We ran LDA on tetragonal LaInOSe2 (No. 129) and found that its calculated bandgap energy is 0.73 eV.